Relaxed structures from a DFT study of interstitial H near the interface of SiO2 on the polar faces of Al0.25Ga0.75N

They can include metastable forms and reference structures, such as a clean host or a free molecule. Learned potentials proposed many of the starting structures, and made any amorphous part.

A periodic cell (Al20Ga59H7N75O73Si33, charge +1), relaxed in r2SCAN:
267
Lattice="11.4786 0 0 -0.4415 11.4701 0 0.8757 -0.6175 24.9292" pbc="T T T"
N 2.28 8.83 0.441
N 8.473 7.169 0.488
N 4.601 11.054 0.584
N 9.381 4.148 0.681
N 6.22 4.884 0.746
N 3.274 5.708 0.718
N 0.139 6.438 0.696
N 5.402 7.921 0.683
N 1.013 3.385 0.846
N 10.735 9.556 0.838
N 7.76 10.313 0.837
N 1.859 0.408 0.861
N 10.351 1.126 0.928
N 7.2 1.894 0.867
N 4.112 2.687 0.955
Ga 8.009 5.398 1.246
Ga 10.271 7.704 1.219
Ga 4.074 9.29 1.206
Ga 6.769 0.074 1.344
Ga 3.722 0.839 1.304
Ga 11.132 4.692 1.327
Ga 1.899 7.024 1.255
Ga 7.197 8.505 1.299
Al 1.033 10.058 1.27
Ga 8.988 2.384 1.397
Ga 2.764 3.966 1.421
Al 4.998 6.165 1.371
Al 9.462 10.846 1.423
Al 0.572 1.647 1.451
Ga 5.888 3.161 1.498
N 8.01 5.441 3.24
N 1.95 7.007 3.249
N 10.252 7.713 3.202
N 4.085 9.223 3.219
N 1.08 9.978 3.196
N 6.749 0.081 3.303
N 3.703 0.849 3.288
N 0.602 1.637 3.32
N 8.945 2.398 3.345
N 11.145 4.683 3.278
N 4.984 6.213 3.277
N 7.136 8.478 3.253
N 9.418 10.787 3.301
N 5.883 3.199 3.417
N 2.786 3.99 3.361
Ga 10.757 9.493 3.84
Ga 1.926 0.322 3.868
Ga 10.294 1.117 3.912
Ga 4.097 2.647 3.943
Ga 1.006 3.432 3.932
Ga 9.367 4.201 3.912
Al 6.295 4.97 3.915
Al 3.239 5.743 3.897
Ga 0.141 6.475 3.858
Ga 8.492 7.215 3.876
Al 5.4 7.984 3.855
Al 2.362 8.753 3.868
Ga 7.636 10.266 3.906
Ga 4.549 11.015 3.913
Ga 7.183 1.866 3.963
N 1.911 0.336 5.829
N 6.297 4.967 5.819
N 3.208 5.751 5.806
N 0.162 6.444 5.843
N 8.499 7.236 5.835
N 5.388 8.025 5.776
N 2.387 8.731 5.803
N 10.746 9.502 5.792
N 10.281 1.107 5.853
N 7.158 1.831 5.91
N 4.087 2.643 5.899
N 0.968 3.443 5.869
N 9.415 4.202 5.867
N 7.595 10.302 5.874
N 4.572 11.009 5.899
Ga 0.574 1.625 6.439
Ga 2.751 3.958 6.442
Al 11.153 4.691 6.439
Al 1.903 6.977 6.407
Ga 10.278 7.733 6.435
Al 4.119 9.253 6.447
Ga 1.028 10.011 6.417
Ga 9.41 10.772 6.423
Al 6.743 0.08 6.484
Ga 3.672 0.838 6.478
Ga 8.946 2.391 6.452
Ga 5.873 3.183 6.487
Ga 8.059 5.455 6.498
Ga 4.983 6.247 6.487
Ga 7.153 8.493 6.478
N 11.149 4.657 8.331
N 1.909 6.957 8.317
N 6.75 0.09 8.404
N 0.589 1.582 8.386
N 8.926 2.373 8.383
N 2.776 3.922 8.389
N 10.252 7.754 8.389
N 4.162 9.24 8.378
N 1.033 10.059 8.383
N 9.422 10.753 8.367
N 3.629 0.884 8.481
N 5.837 3.227 8.463
N 8.018 5.431 8.455
N 5.031 6.254 8.494
N 7.115 8.46 8.452
Al 4.084 2.7 8.928
Ga 0.095 6.453 8.921
Ga 2.361 8.753 8.902
Al 1.859 0.337 8.951
Ga 10.257 1.09 8.955
Ga 7.169 1.889 9.05
Ga 0.996 3.386 9.016
Ga 9.386 4.15 9.016
Ga 3.248 5.687 9.023
Ga 10.752 9.511 9.047
Ga 7.653 10.251 8.966
Ga 4.562 11.037 9.037
Al 6.303 4.974 9.103
Ga 8.501 7.218 9.087
Al 5.407 8.011 9.148
N 4.039 2.739 10.804
N 0.14 6.47 10.845
N 2.364 8.681 10.846
N 1.807 0.339 10.896
N 10.22 1.101 10.867
N 9.408 4.067 10.937
N 7.844 10.103 10.883
N 7.173 1.972 11.011
N 0.962 3.292 10.97
N 3.183 5.719 11.026
N 8.549 7.184 11.029
N 6.299 5.015 11.073
N 10.828 9.529 11.057
N 4.418 11.089 11.062
Ga 3.536 0.975 11.169
Al 1.853 6.95 11.175
N 5.338 8.113 11.159
H 7.173 10.729 11.299
Al 0.459 1.541 11.524
Ga 5.768 3.244 11.521
Ga 11.171 4.664 11.506
Ga 1.148 9.999 11.548
Al 8.963 2.345 11.578
Ga 9.502 10.803 11.558
Ga 2.685 3.91 11.679
Ga 8.172 5.386 11.678
Ga 10.325 7.703 11.738
Ga 7.237 8.426 11.719
Al 3.922 9.351 11.693
Ga 4.939 6.261 11.804
Ga 6.202 0.666 12.009
O 11.657 0.934 13.14
O 5.345 2.032 13.072
O 2.673 9.716 13.119
O 6.514 11.028 13.124
H 2.781 3.761 13.19
O 11.419 5.14 13.236
H 10.549 7.833 13.247
O 9.216 2.053 13.273
O 8.732 5.251 13.39
O 7.661 8.74 13.482
O 5.01 6.042 13.621
O 9.089 10.978 13.735
Si 10.265 1.05 13.97
Si 7.566 10.239 14.037
Si 10.13 5.234 14.193
Si 5.343 2.336 14.707
O 3.359 7.728 14.673
Si 3.021 9.298 14.705
O 6.476 3.494 14.827
O 4.374 10.142 14.916
Si 4.191 6.36 14.979
O 3.838 2.735 15.123
O 10.229 3.974 15.196
O 3.036 5.232 15.225
O 10.169 6.54 15.185
O 5.787 1.034 15.531
O 10.656 1.437 15.485
O 6.945 10.409 15.524
O 1.233 3.188 15.662
Si 2.754 3.746 15.811
O 1.894 9.555 15.827
O 7.837 5.613 15.932
Si 5.427 10.922 15.864
Si 11.136 2.928 15.999
Si 7.22 4.108 16.136
O 5.11 6.551 16.338
Si 9.031 6.694 16.31
O 8.697 8.289 16.509
O 10.94 9.71 16.669
O 8.227 3.013 16.762
O 6.019 4.27 17.215
Si 0.984 9.418 17.183
O 3.052 3.796 17.374
Si 9.497 9.421 17.372
O 4.958 10.603 17.36
O 10.712 3.05 17.569
O 8.604 10.754 17.647
Si 5.649 5.772 17.699
O 9.543 6.225 17.772
O 1.074 7.955 17.918
Si 9.162 2.972 18.1
O 1.474 10.557 18.245
O 6.98 6.301 18.511
Si 3.167 4.63 18.739
O 4.429 5.655 18.739
Si 5.407 -0.421 18.924
O 8.965 1.598 18.905
O 1.86 5.563 18.932
Si 8.496 5.804 18.942
O 9.896 8.925 18.864
Si 8.504 0.06 18.994
O 4.498 0.916 19.1
O 8.673 4.19 19.067
O 6.926 -0.001 19.202
Si 1.407 7.079 19.273
Si 1.71 -0.351 19.77
O 3.406 3.455 19.807
O 4.479 9.754 19.789
O 2.115 1.201 19.966
O 2.636 7.836 19.998
Si 3.598 1.876 20.075
Si 9.985 9.849 20.206
O 11.212 10.889 20.18
O 8.946 6.515 20.312
O 11.618 6.881 20.286
O 8.678 10.78 20.294
Si 3.295 9.127 20.716
O 2.173 10.289 20.818
Si 10.235 7.132 21.082
O 10.107 8.727 21.342
O 4.356 1.908 21.495
O 5.773 -0.26 22.08
O 3.65 8.666 22.24
Si 5.243 1.158 22.594
O 10.129 6.46 22.587
O 5.336 4.168 23.235
O 1.553 7.305 23.226
O 6.144 8.629 23.157
O 11.475 4.256 23.282
O 2.739 4.693 23.338
O 6.444 1.924 23.377
O 10.174 1.905 23.38
O 8.77 4.106 23.377
O 7.392 6.246 23.391
O 1.532 0.874 23.492
O 4.67 6.596 23.532
Si 2.693 8.376 23.539
Ga 6.003 10.366 23.518
O 8.189 -0.568 23.562
O 8.727 8.322 23.555
O 10.325 10.343 23.621
O 4.115 0.657 23.728
Ga 7.009 3.709 23.723
Ga 1.176 5.566 23.666
Si 8.951 6.736 23.674
O 1.995 9.858 23.665
Si 10.195 3.452 23.79
Si 4.19 5.064 23.841
Si 6.14 7.225 23.831
Ga 11.266 0.588 23.872
Si 2.704 -0.058 24.026
Si 8.849 9.849 23.991
H 1.92 2.756 24.749
H 11.556 9.032 24.745
H 8.033 1.25 24.77
H 5.08 2.114 24.87

A periodic cell (Al20Ga59H7N75O73Si33, charge +1), relaxed in r2SCAN:
267
Lattice="11.4786 0 0 -0.4415 11.4701 0 0.8757 -0.6175 24.9292" pbc="T T T"
N 2.301 8.831 0.442
N 8.498 7.17 0.488
N 4.628 11.057 0.579
N 9.408 4.152 0.683
N 6.244 4.891 0.745
N 3.298 5.713 0.721
N 0.163 6.441 0.704
N 5.426 7.928 0.681
N 1.038 3.392 0.846
N 10.759 9.558 0.838
N 7.79 10.319 0.837
N 1.882 0.411 0.862
N 10.379 1.13 0.924
N 7.229 1.902 0.862
N 4.137 2.696 0.95
Ga 8.034 5.401 1.246
Ga 10.296 7.708 1.223
Ga 4.097 9.295 1.203
Ga 6.798 0.081 1.332
Ga 3.749 0.847 1.292
Ga 11.157 4.696 1.334
Ga 1.923 7.027 1.259
Ga 7.224 8.511 1.296
Al 1.056 10.062 1.27
Al 0.598 1.654 1.449
Ga 9.018 2.388 1.396
Ga 2.789 3.973 1.424
Al 5.023 6.171 1.37
Al 9.492 10.852 1.424
Ga 5.914 3.168 1.493
N 8.04 5.45 3.24
N 10.282 7.722 3.209
N 4.112 9.228 3.215
N 1.107 9.985 3.193
N 6.782 0.093 3.289
N 3.731 0.86 3.275
N 0.633 1.649 3.316
N 8.981 2.409 3.346
N 11.175 4.693 3.286
N 5.012 6.221 3.277
N 1.978 7.014 3.254
N 7.167 8.486 3.251
N 9.454 10.797 3.301
N 5.915 3.209 3.411
N 2.813 4.002 3.362
Ga 10.789 9.502 3.848
Ga 1.955 0.33 3.86
Ga 10.332 1.127 3.914
Ga 4.126 2.657 3.933
Ga 1.036 3.439 3.939
Ga 9.397 4.214 3.916
Al 6.325 4.98 3.911
Al 3.268 5.753 3.901
Ga 0.171 6.484 3.866
Ga 8.523 7.222 3.879
Al 5.431 7.992 3.85
Al 2.386 8.762 3.867
Ga 7.67 10.279 3.892
Ga 4.58 11.027 3.893
Ga 7.216 1.877 3.953
N 1.942 0.344 5.814
N 6.33 4.981 5.818
N 3.242 5.765 5.816
N 8.534 7.245 5.841
N 5.423 8.036 5.773
N 2.407 8.743 5.802
N 10.782 9.515 5.804
N 10.328 1.121 5.855
N 7.199 1.848 5.898
N 4.119 2.66 5.884
N 1.002 3.453 5.879
N 9.448 4.224 5.873
N 0.196 6.456 5.853
N 7.634 10.32 5.856
N 4.606 11.021 5.866
Ga 8.991 2.405 6.438
Ga 2.787 3.968 6.446
Al 11.189 4.705 6.447
Al 1.935 6.991 6.416
Ga 10.313 7.747 6.446
Al 4.141 9.272 6.415
Ga 1.062 10.036 6.438
Ga 9.443 10.788 6.424
Al 6.773 0.093 6.457
Ga 3.703 0.847 6.453
Ga 0.624 1.629 6.454
Ga 5.904 3.193 6.474
Ga 8.084 5.468 6.511
Ga 5.021 6.257 6.486
Ga 7.196 8.518 6.459
N 11.189 4.676 8.342
N 1.945 6.968 8.337
N 4.175 9.262 8.33
N 6.771 0.111 8.361
N 3.672 0.896 8.417
N 0.659 1.588 8.408
N 8.99 2.393 8.365
N 5.87 3.234 8.445
N 2.818 3.935 8.399
N 10.286 7.771 8.405
N 7.165 8.499 8.429
N 1.073 10.097 8.417
N 9.457 10.777 8.367
N 8.029 5.446 8.483
N 5.077 6.274 8.518
Al 4.12 2.678 8.919
Ga 0.128 6.47 8.94
Ga 2.392 8.773 8.908
Al 1.96 0.373 9.025
Ga 10.32 1.109 8.954
Ga 7.224 1.908 8.99
Ga 1.034 3.397 9.019
Ga 9.42 4.171 9.012
Ga 3.294 5.7 9.018
Ga 7.682 10.297 8.972
Ga 4.565 11.066 8.993
Al 6.314 4.953 9.134
Ga 8.521 7.243 9.088
Al 5.446 8.071 9.051
Ga 10.783 9.54 9.057
N 4.087 2.72 10.766
N 10.311 1.122 10.862
N 7.292 1.877 10.946
N 9.43 4.107 10.93
N 0.171 6.49 10.872
N 2.38 8.698 10.858
N 7.73 10.302 10.895
N 1.985 0.386 10.987
N 0.976 3.297 10.99
N 3.199 5.705 11.042
N 8.532 7.23 11.04
N 5.399 8.331 11.047
N 4.537 11.07 10.989
N 10.826 9.572 11.069
N 6.306 4.855 11.151
Al 1.886 6.969 11.199
H 5.168 7.378 11.31
Ga 6.815 0.088 11.498
Ga 3.783 0.998 11.489
Al 9.039 2.364 11.548
Ga 11.189 4.682 11.528
Ga 9.453 10.845 11.535
Al 0.541 1.522 11.558
Ga 5.854 2.953 11.56
Ga 2.698 3.822 11.624
Ga 1.161 10.051 11.559
Ga 8.172 5.404 11.686
Ga 10.34 7.736 11.743
Ga 7.298 8.581 11.679
Al 3.912 9.441 11.665
Ga 4.802 5.556 12.088
O 5.066 1.966 13.035
H 2.989 3.897 13.134
O 2.69 9.779 13.113
O 11.712 0.936 13.175
O 9.317 2.13 13.241
O 6.931 -0.081 13.271
O 11.4 5.133 13.268
H 10.518 7.847 13.26
O 8.706 5.25 13.392
O 7.524 8.913 13.458
O 9.08 11.036 13.728
O 5.009 5.957 13.797
Si 10.295 1.076 13.963
Si 7.496 10.412 14.043
Si 10.097 5.229 14.207
Si 5.202 2.276 14.649
O 3.28 7.693 14.587
Si 3.01 9.284 14.687
O 6.388 3.407 14.763
O 4.41 10.026 14.916
O 3.727 2.757 15.115
Si 4.08 6.363 15.081
O 10.163 3.985 15.226
O 10.104 6.542 15.187
O 2.926 5.245 15.31
O 10.62 1.443 15.498
O 5.585 1.015 15.564
O 6.92 10.494 15.562
O 1.152 3.206 15.716
O 1.889 9.534 15.818
Si 2.676 3.733 15.865
O 7.74 5.601 15.883
Si 5.37 10.917 15.87
Si 11.059 2.934 16.032
Si 7.113 4.087 16.065
Si 8.944 6.667 16.294
O 4.976 6.625 16.427
O 8.634 8.264 16.514
O 10.918 9.653 16.645
O 8.12 3.023 16.749
O 5.895 4.293 17.118
Si 0.963 9.388 17.168
O 3.009 3.74 17.42
Si 9.469 9.389 17.354
O 4.873 10.568 17.354
O 10.607 3.047 17.59
O 8.607 10.739 17.631
Si 5.569 5.762 17.719
O 9.453 6.167 17.748
O 1.071 7.925 17.904
Si 9.05 2.961 18.092
O 1.437 10.53 18.235
O 6.911 6.273 18.513
Si 3.114 4.583 18.78
O 4.386 5.593 18.791
O 9.869 8.895 18.848
Si 5.357 -0.457 18.913
O 8.862 1.579 18.881
O 1.81 5.526 18.936
Si 8.425 5.774 18.941
Si 8.461 0.027 18.967
O 4.471 0.893 19.115
O 8.566 4.16 19.083
O 6.886 -0.075 19.166
Si 1.378 7.051 19.265
Si 1.673 -0.393 19.768
O 4.433 9.725 19.788
O 3.339 3.417 19.856
O 2.091 1.151 19.992
O 2.616 7.781 20.002
Si 3.568 1.838 20.1
Si 9.944 9.828 20.186
O 11.171 10.867 20.166
O 8.905 6.494 20.297
O 11.578 6.875 20.264
O 8.64 10.761 20.272
Si 3.261 9.084 20.713
O 2.116 10.222 20.813
Si 10.195 7.116 21.061
O 10.056 8.709 21.326
O 4.347 1.884 21.508
O 5.797 -0.264 22.074
O 3.647 8.644 22.234
Si 5.263 1.15 22.594
O 10.117 6.448 22.567
O 6.157 8.627 23.148
O 5.352 4.166 23.238
O 1.553 7.309 23.239
O 11.492 4.265 23.28
O 2.758 4.696 23.343
O 6.463 1.925 23.369
O 10.201 1.907 23.381
O 8.79 4.101 23.381
O 7.407 6.244 23.393
O 1.561 0.877 23.49
O 4.689 6.596 23.534
Si 2.702 8.373 23.544
Ga 6.03 10.364 23.511
O 8.214 -0.569 23.562
O 8.743 8.32 23.566
O 10.351 10.342 23.614
O 4.147 0.642 23.739
Ga 7.028 3.71 23.72
Ga 1.195 5.567 23.674
Si 8.964 6.733 23.674
O 2.014 9.858 23.67
Si 10.217 3.453 23.791
Si 4.21 5.065 23.845
Si 6.158 7.228 23.83
Ga 11.293 0.587 23.868
Si 2.728 -0.059 24.029
Si 8.877 9.849 23.991
H 1.944 2.768 24.75
H 11.58 9.032 24.745
H 8.067 1.261 24.764
H 5.104 2.129 24.866

A periodic cell (Al20Ga59H7N75O73Si33, net moment 1 μB), relaxed in r2SCAN:
267
Lattice="11.4786 0 0 -0.4415 11.4701 0 0.8757 -0.6175 24.9292" pbc="T T T"
N 2.247 8.844 0.417
N 8.443 7.186 0.475
N 4.566 11.062 0.562
N 9.346 4.161 0.654
N 6.19 4.897 0.723
N 3.242 5.72 0.692
N 0.105 6.45 0.666
N 5.373 7.931 0.658
N 1.817 0.415 0.84
N 7.164 1.905 0.843
N 0.979 3.398 0.82
N 10.701 9.568 0.809
N 7.724 10.321 0.803
N 10.316 1.141 0.901
N 4.076 2.705 0.941
Ga 7.977 5.412 1.229
Ga 1.865 7.035 1.231
Ga 10.241 7.717 1.2
Ga 4.041 9.299 1.188
Ga 6.736 0.086 1.322
Ga 3.684 0.853 1.28
Ga 11.097 4.704 1.304
Ga 7.163 8.517 1.283
Al 0.996 10.068 1.254
Al 0.535 1.662 1.43
Ga 8.951 2.397 1.373
Ga 2.728 3.982 1.405
Al 4.965 6.177 1.351
Al 9.426 10.859 1.394
Ga 5.854 3.174 1.48
N 11.105 4.699 3.25
N 7.969 5.454 3.215
N 1.912 7.021 3.219
N 10.213 7.727 3.175
N 7.094 8.493 3.229
N 4.046 9.236 3.19
N 1.04 9.992 3.169
N 6.707 0.097 3.274
N 3.663 0.864 3.259
N 0.563 1.655 3.294
N 8.903 2.415 3.315
N 2.746 4.008 3.338
N 4.944 6.227 3.253
N 9.376 10.803 3.268
N 5.843 3.215 3.393
Ga 1.886 0.338 3.848
Ga 0.105 6.49 3.838
Al 5.357 7.998 3.839
Al 2.322 8.767 3.847
Ga 10.716 9.509 3.817
Ga 10.253 1.135 3.884
Ga 7.142 1.882 3.943
Ga 4.056 2.662 3.925
Ga 0.967 3.45 3.915
Ga 9.328 4.217 3.891
Al 6.253 4.984 3.898
Al 3.198 5.76 3.881
Ga 8.452 7.228 3.852
Ga 7.594 10.283 3.881
Ga 4.506 11.03 3.894
N 1.865 0.354 5.797
N 10.233 1.131 5.815
N 0.926 3.466 5.845
N 9.372 4.222 5.839
N 6.25 4.982 5.797
N 3.162 5.772 5.785
N 0.125 6.462 5.811
N 8.451 7.249 5.8
N 5.337 8.041 5.752
N 2.343 8.749 5.769
N 10.699 9.52 5.758
N 7.544 10.32 5.838
N 7.111 1.85 5.883
N 4.041 2.661 5.873
N 4.523 11.024 5.869
Ga 0.528 1.644 6.413
Ga 8.9 2.411 6.431
Ga 2.71 3.98 6.431
Al 11.11 4.714 6.42
Al 1.861 7.004 6.399
Ga 10.232 7.747 6.404
Ga 7.106 8.508 6.448
Al 4.066 9.27 6.438
Ga 0.984 10.026 6.397
Ga 9.361 10.795 6.386
Al 6.691 0.098 6.459
Ga 3.623 0.854 6.466
Ga 5.824 3.199 6.477
Ga 8.011 5.47 6.478
Ga 4.935 6.263 6.478
N 0.534 1.61 8.346
N 11.101 4.686 8.304
N 1.865 6.996 8.3
N 10.198 7.761 8.338
N 0.976 10.08 8.339
N 9.36 10.786 8.312
N 6.692 0.111 8.368
N 8.874 2.399 8.357
N 5.784 3.242 8.447
N 2.736 3.949 8.373
N 7.963 5.444 8.428
N 7.068 8.474 8.407
N 4.105 9.26 8.361
N 3.576 0.902 8.45
N 4.981 6.267 8.474
Al 1.795 0.353 8.935
Ga 10.207 1.113 8.927
Al 4.032 2.713 8.927
Ga 0.056 6.486 8.905
Ga 7.599 10.269 8.916
Ga 7.119 1.901 9.032
Ga 0.95 3.414 8.985
Ga 9.339 4.174 8.997
Ga 3.19 5.723 9.027
Ga 2.299 8.799 8.952
Ga 10.686 9.53 8.993
Ga 4.508 11.055 9.03
Al 6.252 4.988 9.095
Ga 8.452 7.232 9.056
Al 5.359 8.029 9.123
N 1.723 0.385 10.834
N 10.166 1.133 10.838
N 3.992 2.736 10.803
N 11.577 6.51 10.82
N 7.748 10.137 10.828
N 0.916 3.348 10.925
N 9.362 4.095 10.917
N 2.3 8.752 10.885
N 10.681 9.533 10.925
N 7.126 1.978 10.987
N 3.126 5.757 11.028
N 8.488 7.188 10.992
N 4.378 11.106 11.043
Ga 3.456 0.957 11.145
N 6.25 5.021 11.068
N 5.318 8.113 11.098
Al 1.803 7.019 11.206
H 7.04 10.748 11.198
Al 0.419 1.597 11.467
Ga 5.721 3.246 11.511
Ga 11.131 4.709 11.473
Ga 9.419 10.824 11.488
Al 8.911 2.371 11.554
Ga 2.638 3.931 11.662
Ga 8.129 5.406 11.677
Ga 10.262 7.754 11.681
Ga 7.191 8.446 11.67
Al 3.916 9.338 11.706
Ga 0.951 10.038 11.713
Ga 4.895 6.29 11.786
Ga 6.16 0.668 12.004
O 11.632 1.162 13.122
O 5.372 2.058 13.088
O 6.453 11.03 13.143
H 2.74 3.756 13.173
O 11.396 5.161 13.209
H 10.462 7.842 13.195
O 9.12 2.098 13.261
O 3.187 9.461 13.294
O 8.709 5.256 13.391
O 7.685 8.776 13.417
O 4.991 6.161 13.613
O 9.099 11.036 13.602
Si 10.23 1.129 13.913
Si 7.599 10.274 13.97
Si 10.119 5.238 14.179
Si 5.376 2.271 14.732
O 6.469 3.459 14.93
Si 3.218 9.163 14.885
Si 4.259 6.272 15.051
O 3.334 7.584 15.111
O 3.856 2.578 15.177
O 10.27 3.977 15.186
O 3.163 5.076 15.205
O 10.164 6.536 15.187
O 4.566 9.907 15.327
O 5.848 0.952 15.503
O 10.604 1.435 15.457
O 7.146 10.458 15.51
O 1.266 3.122 15.659
Si 2.8 3.634 15.826
O 1.935 9.578 15.816
Si 11.159 2.901 15.971
O 7.912 5.515 16.02
Si 5.635 10.892 15.977
Si 7.28 4.013 16.223
O 5.273 6.366 16.35
Si 9.074 6.649 16.359
O 8.719 8.239 16.594
O 10.943 9.718 16.72
O 8.304 2.908 16.806
Si 1.02 9.432 17.157
O 3.084 3.741 17.395
O 6.143 4.149 17.376
Si 9.511 9.392 17.441
O 5.379 10.733 17.539
O 10.79 3.021 17.557
Si 5.756 5.675 17.76
O 9.636 6.187 17.808
O 8.573 10.687 17.791
O 1.103 7.977 17.928
Si 9.263 2.913 18.131
O 1.531 10.573 18.217
O 7.071 6.241 18.579
Si 3.216 4.62 18.73
O 4.496 5.622 18.756
O 1.93 5.584 18.891
O 9.953 8.887 18.922
O 9.127 1.556 18.977
Si 8.597 5.754 18.979
Si 5.574 -0.359 19.082
O 8.78 4.14 19.093
Si 8.589 0.048 19.15
O 4.583 0.93 19.173
Si 1.472 7.092 19.26
O 7.039 0.111 19.541
Si 1.782 -0.34 19.736
O 3.439 3.474 19.831
O 4.585 9.761 19.831
O 2.154 1.221 19.924
O 2.702 7.862 19.977
Si 3.63 1.895 20.09
O 11.3 10.871 20.179
O 9.047 6.475 20.347
O 11.713 6.837 20.308
Si 10.094 9.813 20.255
O 8.798 10.745 20.42
Si 3.363 9.145 20.713
O 2.264 10.329 20.789
Si 10.335 7.1 21.109
O 10.259 8.692 21.384
O 4.325 1.937 21.54
O 5.72 -0.253 22.095
O 3.655 8.676 22.25
Si 5.216 1.17 22.617
O 10.174 6.452 22.627
O 6.148 8.632 23.13
O 5.314 4.17 23.216
O 1.536 7.314 23.198
O 8.747 4.113 23.344
O 11.471 4.233 23.264
O 2.717 4.712 23.307
O 6.428 1.93 23.386
O 10.135 1.911 23.354
O 7.391 6.259 23.37
O 8.155 -0.56 23.535
O 1.503 0.887 23.464
O 4.665 6.598 23.504
O 8.73 8.334 23.505
Si 2.666 8.392 23.522
Ga 5.973 10.363 23.513
Ga 1.146 5.574 23.641
O 1.962 9.872 23.63
O 10.294 10.363 23.597
O 4.083 0.671 23.745
Ga 6.989 3.721 23.71
Si 8.948 6.751 23.66
Ga 11.236 0.605 23.849
Si 10.168 3.457 23.766
Si 4.168 5.073 23.817
Si 6.13 7.23 23.808
Si 2.667 -0.048 24.009
Si 8.819 9.86 23.96
H 7.993 1.263 24.746
H 1.886 2.771 24.723
H 11.525 9.042 24.717
H 5.044 2.141 24.858
